First-principles data

crystal; case; method; remark; result
α-cristobalite SiO2(101) with 4.9 Si-H per nm²; etch step (*O)3SiH + HF(g) + HF(g) → (*O)2SiHF + *OH + HF(g) (HF breaking the Si-O back bond, with a second HF as the proton's relay), 1.63 nm² cell; r2SCAN+rVV10; charges from the smooth valence density; "Bader effective charge of the reacting Si atom at the reaction's saddle point 3.10 e; Bader effective charge of the reacting O atom at the reaction's saddle point -1.56 e"
bare β-Si3N4(0001); reaction Hf(NMe2)4 → Hf(NMe2)3* + NMe2* (dissociative adsorption), 1.50 nm² cell; r2SCAN+rVV10; the saddle may be that of another motion; "Bader partial charge of the reacting silicon atom at the transition state 3.18 e; Bader partial charge of the reacting hafnium atom at the transition state 2.47 e"